First-principles data

orthorhombic Sn3GeSi2 (space group Imm2, no. 44); GGA-PBE; unit cell dimension a 4.296 angstrom; lattice parameter b 4.329 angstrom; cell parameter along the c axis 18.45 angstrom; volumetric mass density 4.693 g/cm3; average nearest-neighbor distance 2.601 angstrom; shortest distance between non-H atoms 2.517 angstrom
wurtzite GaN (space group P63mc), C substituting for N, 1 in 18; GGA-PBEsol; unit cell dimension a 3.183 angstrom; cell parameter along the c axis 5.209 angstrom; average distance from the impurity site to the 4 nearest atoms 1.952 angstrom; lattice volume change on a per-atom basis 0.583 %
In3N2As (space group P63mc), Si substituting for As, 16.7% Si; GGA-PBE; unit cell dimension a 3.765 angstrom; cell parameter along the c axis 19.38 angstrom; average distance from the impurity site to the 4 nearest atoms 2.555 angstrom; lattice volume change on a per-atom basis -0.566 %
trigonal AlGaPSb (space group P3m1, no. 156), Hg-on-Al substitution (Hg_Al), 11.1% Hg doping; GGA-PBEsol; unit cell dimension a 4.072 angstrom; cell parameter along the c axis 6.852 angstrom; average distance from the impurity site to the 4 nearest atoms 2.654 angstrom; lattice volume change on a per-atom basis 0.349 %
rhombohedral Mo2N (space group R-3m, no. 166); GGA-PBEsol; unit cell dimension a 2.876 angstrom; cell parameter along the c axis 14.78 angstrom; volumetric mass density 9.687 g/cm3; average nearest-neighbor distance 2.128 angstrom; closest atom–atom distance 2.128 angstrom [measured: Mo2N (cubic, Fm-3m): density = 9.46 g/cm³ (298 K)]
Mg2GeSiN4 (space group Pc); GGA-PBE; unit cell dimension a 5.126 angstrom; lattice parameter b 5.429 angstrom; cell parameter along the c axis 8.325 angstrom
hexagonal Ge3Si3N8 (space group P-6, no. 174), B-on-Si substitution (B_Si), site fraction 1/6; GGA-PBE; unit cell dimension a 7.856 angstrom; cell parameter along the c axis 2.998 angstrom; average distance from the impurity site to the 4 nearest atoms 1.623 angstrom; lattice volume change on a per-atom basis -2.373 %
rhombohedral ScYO3 (space group R32, no. 155), N-on-O substitution (N_O) (site 1 of 2), site fraction 1/18; r²SCAN; unit cell dimension a 5.598 angstrom; cell parameter along the c axis 14.65 angstrom; average distance from the impurity site to the 4 nearest atoms 2.309 angstrom; lattice volume change on a per-atom basis 0.817 %
orthorhombic Mo2W3 (space group Fmmm, no. 69), Nb-on-W substitution (Nb_W) (next to 2 Mo and 6 W), 8.33% Nb doping; r²SCAN; unit cell dimension a 3.166 angstrom; lattice parameter b 4.481 angstrom; cell parameter along the c axis 22.39 angstrom; average distance from the impurity site to the 8 nearest atoms 2.753 angstrom; lattice volume change on a per-atom basis 0.500 %
tetragonal HfRuSr2O6 (space group I4/m, no. 87); LDA; unit cell dimension a 5.564 angstrom; cell parameter along the c axis 7.981 angstrom
tetragonal Ni3V13 (space group P4/mmm, no. 123); GGA-PBEsol; unit cell dimension a 5.784 angstrom; cell parameter along the c axis 5.915 angstrom
monoclinic TiBaO3 (space group Pm, no. 6); GGA-PBEsol; unit cell dimension a 3.968 angstrom; lattice parameter b 3.968 angstrom; cell parameter along the c axis 4.069 angstrom
Na2HgSn (space group F-43m); GGA-PBEsol; unit cell dimension a 7.202 angstrom
tetragonal FeLiAs (space group P4/nmm, no. 129), Ge-on-As substitution (Ge_As), site fraction 1/8; GGA-PBEsol; unit cell dimension a 3.717 angstrom; cell parameter along the c axis 6.126 angstrom; average distance from the impurity site to the 4 nearest atoms 2.346 angstrom
tetragonal AlNiRuTa (space group P4mm, no. 99); GGA-PBE; unit cell dimension a 3.043 angstrom; cell parameter along the c axis 6.152 angstrom; volumetric mass density 10.72 g/cm3; average nearest-neighbor distance 2.607 angstrom; closest atom–atom distance 2.551 angstrom
trigonal VSi3C4 (space group P3m1, no. 156); GGA-PBE; unit cell dimension a 3.100 angstrom; cell parameter along the c axis 10.37 angstrom; volumetric mass density 3.526 g/cm3; average nearest-neighbor distance 1.901 angstrom; closest atom–atom distance 1.888 angstrom